DFT results

amorphous SiO₂ film surface with an areal OH density of 4.1/nm², reaction O-H* + Ru(acac)2(CO)2 → O-Ru(acac)(CO)2* + Hacac (Ru(acac)2(CO)2 = bis(acetylacetonato)dicarbonylruthenium), 1.45 nm² supercell by rev-vdW-DF2//r2SCAN+rVV10 (remark: r2SCAN+rVV10 missed its lab check on barriers; an approximate top, which may be no true saddle; crowded by its periodic images; one patch of a glass that a learned potential made; the saddle may be that of another motion; the slab has a lower form) → activation barrier (from the adsorbed state) 1.08 eV, transition-state energy (relative to the separated reactants) -0.13 eV